| compound | space group | method | calculated E_gap [eV] |
|---|---|---|---|
| InGa5Al2N8 | P-42m | HSE | 3.06 |